Calculated properties

unpassivated Co(0001) surface, reaction Br* + H* → HBr (ligand's removal by adsorbed hydrogen; following HBr → Br* + H*), 0.84 nm² slab cell | r2SCAN+rVV10 | q_Bader of the reacting Br atom at the TS -0.14 e | q_Bader of the reacting H atom at the TS 0.16 e